Computed values

When the Pd_W defect 2.2 Å below the W(110) surface is calculated with rev-vdW-DF2, the Δz of Pd from the topmost clean-surface atoms (positive outward) is -2.24 Å, the Pd displacement from the ideal lattice site is 0.08 Å, the shortest Pd–W distance is 2.73 Å, the Bader net atomic charge Q(Pd) is -0.69 e and the largest atomic displacement in the host lattice is 0.09 Å.
When one Pd atom filling a single Zr vacancy 4.3 Å beneath the Si-terminated (021) facet of ZrSi2 (axes c < a < b) is calculated with rev-vdW-DF2, the Δz of Pd from the topmost clean-surface atoms (positive outward) is -4.81 Å, the Pd displacement from the ideal lattice site is 0.68 Å, the shortest Pd–Si distance is 2.42 Å, the Bader net atomic charge Q(Pd) is -0.67 e and the largest atomic displacement in the host lattice is 0.18 Å.
When palladium substituted for one titanium atom lying 1.3 Å beneath the aluminum-terminated (110) surface of gamma TiAl (indices of the four-atom cell) is calculated with rev-vdW-DF2, the Δz of Pd from the topmost clean-surface atoms (positive outward) is -1.15 Å, the Pd displacement from the ideal lattice site is 0.17 Å, the shortest Pd–Al distance is 2.64 Å, the shortest Pd–Ti distance is 2.84 Å, the Bader net atomic charge Q(Pd) is -1.83 e and the largest atomic displacement in the host lattice is 0.12 Å.
When the TiSi(210) slab with one Pd atom substituted at the Ti site 0.8 Å below its Si/Ti-terminated surface (axes b < c < a) is calculated with rev-vdW-DF2, the Δz of Pd from the topmost clean-surface atoms (positive outward) is -0.91 Å, the Pd displacement from the ideal lattice site is 0.07 Å, the shortest Pd–Si distance is 2.44 Å, the Bader net atomic charge Q(Pd) is -0.60 e and the largest atomic displacement in the host lattice is 0.06 Å.
When the Si-terminated NbSi2(10-12) slab with Pd substituted at one Si site 0.4 Å below the surface is calculated with rev-vdW-DF2, the Δz of Pd from the topmost clean-surface atoms (positive outward) is -0.13 Å, the Pd displacement from the ideal lattice site is 0.33 Å, the shortest Pd–Si distance is 2.60 Å, the shortest Pd–Nb distance is 2.75 Å, the Bader net atomic charge Q(Pd) is -0.57 e and the largest atomic displacement in the host lattice is 0.47 Å.